## LiO4ScZn2 [Aem2]
HSE06 hybrid DFT results
calculated density: 4.212 g/cm3
mean NN distance: 1.960 Å
lattice parameter along the a axis: 6.559 Å
cell length b: 6.544 Å
unit-cell parameter c: 9.061 Å

## BaGa2HfO6 [R-3]
GGA-PBEsol results
hole eff. mass (directional harmonic avg.): 1.779 m_e
isotropic shear modulus μ (Hill approximation): 46.72 GPa
aggregate Young's modulus Y (VRH): 122.5 GPa
elastic constant C11: 231.3 GPa
elastic constant C12: 89.65 GPa

## Ta2TiNb3C6 [P3m1]
r2SCAN meta-GGA results
theoretical electronic band gap: 0.00 eV

## B4CrW3 [Imm2]
MACE-MPA-0 (machine-learned potential) results
V/N: 10.0 Å³/atom

## C10H4Br2N4S4 [P21/c], pressure: 2 GPa
HSE06+D3(BJ) results
remark: without LO-TO splitting
highest-frequency Γ mode without LO–TO splitting: 3275 cm^-1

## CH5NSe2 [Pc], pressure: 4 GPa
HSE06+D3 results
V/N: 11.9 Å³/atom

## Co3Sn2 [P4/mmm]
GGA-PBEsol results
remark: doubtful
electronic density of states near the Fermi level (within about 0.2 eV): 1.211 states/eV per atom
spin polarization near the Fermi level: -60.77 %

## Ba2BiO6Ta [C2/m], ε = -4.5% along [010], all other strain components zero
GLLB-SC results
electron band mass: 0.58 m_e

## Fe6Mn [C2/m]
r2SCAN meta-GGA results
remark: not the ground state; doubtful: it relaxed to a cell whose proportions differ from the given one's by over 8%
net spin moment: 2.87 μB per atom

## CuGa2PS2 [I-4m2]
revTPSS results
electron band mass: 0.14 m_e

## SeTeV6 [P3], pressure: 3 GPa
r2SCAN meta-GGA results
dilatation ΔV/V: -1.499 %

## Sr2Mg5Si3 [P4mm]
GGA-PBEsol results
V/N: 23.5 Å³/atom

## Fe7Pd5Pt2 [P4/mmm]
r2SCAN meta-GGA results
net spin moment: 1.73 μB per atom

## AgAl3Cu3 [P1], P1-ordered, unlike-pair fraction 42%
AM05 results
theoretical electronic band gap: 0.00 eV

## AsMg2O6Y [R3]
HSE06 hybrid DFT results
electron band mass: 0.46 m_e

## HfZrO2Se2 [Pmm2], at 5 GPa
GGA-PBEsol results
lowest zone-centre optic mode frequency (negative when imaginary): 49.65 cm^-1